Within WC, Ba2ZrSnO6 (Fm-3m) (on the lattice of Ba2TiSnO6) is found to have a CBM effective mass of 0.45 m_0.
Measurements on unstrained BaTiO3 (P4mm) find an electron mass of 6.5 m_e. Within GGA-PBE, tetragonal BaTiO3 (P4mm) (under uniaxial strain of +0.5% in the [100] direction) is found to have a CBM effective mass of 0.66 m_0.
N2 O3 Ti3 (Cmc21) (ε_biax = +2.4% in the (001) plane, all other strains zero) was studied in AM05, where its CBM effective mass equals 1.68 m_0.
Within DFT-LDA, Bi1 Li1 Se2 (P4mm) (remark: doubtful: the gap is so narrow that the bands may be inverted) is found to have a CBM effective mass of 0.14 m_0.
LaBiSc2O6 (P-3m1) was studied in GGA-PBE, where its CBM effective mass equals 0.53 m_0.
Experimentally, unstrained ZnO (wurtzite, P63mc) has an electron mass of 0.27 m_e. Within GGA-PBEsol, rock-salt ZnO (Fm-3m) ((001) plane strained biaxially by +0.8%) is found to have a CBM effective mass of 0.18 m_0.
Hf1 N4 O2 Pb1 Si2 (P1) was studied in LDA+U, where its CBM effective mass equals 0.88 m_0.
Mg3Zn3SSe5 (Cm) (+2.25% biaxial strain in the (001) plane) was studied in DFT-LDA, where its CBM effective mass equals 0.13 m_0.
Within GGA-PBEsol, Se8 Sn1 Ti3 (P-4) is found to have a CBM effective mass of 1.02 m_0.
Ge1 O6 Si2 (C222) (ε_biax = +2% in the (010) plane, all other strains zero) was studied in r2SCAN meta-GGA, where its CBM effective mass equals 0.53 m_0.
Within GGA-PBEsol, Ge3Si5 (Cm) (remark: doubtful) is found to have a CBM effective mass of 0.26 m_0.
ordered WS0.5Se1.5 (Pmn21) ((001) plane strained biaxially by -1.5%) was studied in r2SCAN meta-GGA (remark: doubtful), where its CBM effective mass equals 0.42 m_0.
Al2 As2 In1 Sb1 (Cm) was studied in GGA-PBE, where its CBM effective mass equals 0.05 m_0.
Br2 I1 K3 (P-3m1) was studied in GGA-PBE, where its CBM effective mass equals 0.38 m_0.
Within DFT-LDA, a two-dimensional crystal of In1 Te1 (strained +0.5% along both in-plane axes) is found to have a CBM effective mass of 0.13 m_0.
Within GGA-PBEsol, ScIn2AlO6 (R3) is found to have a CBM effective mass of 0.32 m_0.
CdZnSSe (P3m1) (+1.5% biaxial strain in the (0001) plane) was studied in PBEsol+D3(BJ), where its CBM effective mass equals 0.10 m_0.
Within GGA-PBE, Ag3Bi2SbS6 (P-3m1) (remark: doubtful: the gap is so narrow that the bands may be inverted) is found to have a CBM effective mass of 0.23 m_0.
Within optB88-vdW, Al1 Nb2 O8 Sc1 (C222) (ε_biax = +3.6% in the (010) plane, all other strains zero) (remark: doubtful) is found to have a CBM effective mass of 0.50 m_0.
Within RPBE, Ga3AlO6 (Cm) (+0.5% biaxial strain in the (100) plane) is found to have a CBM effective mass of 0.27 m_0.
Al1 In1 O6 Zn3 (R3m) (under uniaxial strain of +1.5% in the [11-20] direction) was studied in GGA-PBE, where its CBM effective mass equals 0.23 m_0.
ordered SnSe1.25S0.75 (Cm) was studied in GGA-PBEsol (remark: doubtful: the gap is so narrow that the bands may be inverted), where its CBM effective mass equals 0.32 m_0.
Within GGA-PBE, ordered Sc0.625Al0.125In0.25N (P2) is found to have a CBM effective mass of 0.46 m_0.
Within GGA-PBEsol, Al2 La1 Lu1 O6 (I-42m) (under uniaxial strain of +3.6% in the [001] direction) is found to have a CBM effective mass of 0.71 m_0.
ordered InP0.8As0.2 (Cm) was studied in WC (remark: doubtful: the gap is so narrow that the bands may be inverted), where its CBM effective mass equals 0.02 m_0.
Within DFT-LDA, ordered SnS1.25Se0.75 (P3m1) ((0001) plane strained biaxially by +3%) is found to have a CBM effective mass of 0.32 m_0.
Within LAK, ordered Ti0.5Zr0.5O2 (R-3m) (at 3 GPa) is found to have a CBM effective mass of 1.11 m_0.
Within AM05, La1 O6 Y3 (P3m1) is found to have a CBM effective mass of 0.94 m_0.
beta-NaFeO2-type ZnGeN2 was studied in GGA-PBE, where its CBM effective mass equals 0.19 m_0.
Within GGA-PBEsol, ordered Ca0.5Sr0.5TiO3 (P4mm) (remark: doubtful) is found to have a CBM effective mass of 0.58 m_0.
ordered Sn0.5Si0.5O2 (P2) was studied in vdW-DF-cx, where its CBM effective mass equals 0.64 m_0.
Within GGA-PBE, Sn2ScTaO6 (P4/mmm) is found to have a CBM effective mass of 0.24 m_0.